DFT results

| crystal | space group | functional | volume [Å³/atom] |
|---|---|---|---|
| Ru₁₆TaSi₁₅ | Pmmm, no. 47 | r²SCAN | 12.6 |
| Ti₃O₂ | C2/m, no. 12 | r2SCAN+U | 11.7 |
| Pd₃Ge₂O₅ | C2/m, no. 12 | r²SCAN | 11.1 |
| NiSe₄ | C2/m, no. 12 | r2SCAN+rVV10 | 26.1 |
| Bi₃Sn₂Sc | P3̄m1, no. 164 | r2SCAN+rVV10 | 29.9 |
| YBiSnO6 | P2/c | r2SCAN+rVV10 | 12.7 |
| NbInO₃ | Pbca, no. 61 | r²SCAN | 15.2 |
| BeSr₂Ba₂O₅ | P1̄, no. 2 | r2SCAN+rVV10 | 16.2 |
| BaCuTiTe3 | Cmcm | r²SCAN | 28.6 |
| HfNb2Fe6Sn3 | Immm | r²SCAN | 15.1 |
| V₂CN | P6₃/mmc, no. 194 | r²SCAN | 8.8 |
| ZrGa₃O₆ | P2₁/c, no. 14 | r²SCAN | 11.2 |